## Y₂AgCuO₄ in P-6m2
r2SCAN results
peak center of the strongest Raman line: 606 cm⁻¹
area percentage of the strongest Raman peak: 44
Raman efficiency dS/dΩ of the most intense line: 170 ×10⁻⁹ per cm per sr
total Raman efficiency S_tot: 380 ×10⁻⁹ per cm per sr
average ion-clamped dielectric constant: 4.63

## niobium digermanide (NbGe₂) in P6₂22, T = 600 K
r2SCAN results
remark: metallic, and in good metals electrons carry most of the heat; by r2SCAN, their part is 13 W/(m K) at 300 K; the lattice part leaves out scattering by electrons, so may be too high
a-axis lattice thermal conductivity: 4.0 W m⁻¹ K⁻¹
phonon thermal conductivity along b: 4.0 W m⁻¹ K⁻¹
c-axis phonon thermal conductivity kph: 6.5 W m⁻¹ K⁻¹

## hexagonal nickel monoselenide
PBEsol+U results
remark: without LO-TO splitting
highest optical phonon frequency at Γ: 219 cm⁻¹

## Na₄MgSi₂Se₆ in C2
r2SCAN results
average energy of the polar longitudinal-optic modes: 28 meV